Calculated properties

r²SCAN+rVV10 run on HfSb4Sc3 (space group Cmmm, no. 65) finished: ΔEf = -0.99 eV atom⁻¹